DFT results

Mo₃Ge₂Si₄ [I4/mmm, #139] by PET-OMat-S (machine-learned potential) -> second-order elastic constant C44 153.8 GPa, VRH Poisson's ratio 0.184
IrCo₂Ag [R3̄m, #166] by PET-OMat-S (machine-learned potential) -> second-order elastic constant C44 43.24 GPa, VRH Poisson's ratio 0.313, polycrystalline longitudinal elastic wave velocity vl 4.599 km/s, aggregate shear-wave velocity VS 2.400 km/s, Debye characteristic temperature from elastic data 334.3 K
MgLa₃Zn₄ [R3̄m, #166] by PET-OMat-S (machine-learned potential) -> second-order elastic constant C44 18.07 GPa, VRH Poisson's ratio 0.316, polycrystalline longitudinal elastic wave velocity vl 3.456 km/s, aggregate shear-wave velocity VS 1.792 km/s, Debye characteristic temperature from elastic data 204.1 K
Ti₂PtSe₆ [P3̄1m, #162] by r²SCAN+rVV10 -> second-order elastic constant C44 7.99 GPa, VRH Poisson's ratio 0.285
Ba₃Cu₂O₆ [I4/mmm, #139] by MACE-MPA-0 (machine-learned potential) -> second-order elastic constant C44 37.35 GPa, VRH Poisson's ratio 0.300, polycrystalline longitudinal elastic wave velocity vl 4.806 km/s, aggregate shear-wave velocity VS 2.570 km/s, Debye characteristic temperature from elastic data 340.3 K
Au₇Ag₂ [P3̄1m, #162] by EAM (force field) -> second-order elastic constant C44 26.49 GPa, VRH Poisson's ratio 0.406, polycrystalline longitudinal elastic wave velocity vl 3.335 km/s, aggregate shear-wave velocity VS 1.326 km/s, Debye characteristic temperature from elastic data 174.5 K
Hf₅Co₄Pd [P4/mmm, #123] by PET-OMat-S (machine-learned potential) -> second-order elastic constant C44 46.47 GPa, VRH Poisson's ratio 0.357, polycrystalline longitudinal elastic wave velocity vl 4.038 km/s, aggregate shear-wave velocity VS 1.901 km/s, Debye characteristic temperature from elastic data 251.7 K
In₄GaP₄As [I4̄m2, #119] by PET-MAD-S 1.6 (machine-learned potential) -> second-order elastic constant C44 43.85 GPa, VRH Poisson's ratio 0.284, hardness (Vickers, empirical estimate) 4.957 GPa, polycrystalline longitudinal elastic wave velocity vl 4.751 km/s, aggregate shear-wave velocity VS 2.609 km/s, Debye characteristic temperature from elastic data 295.9 K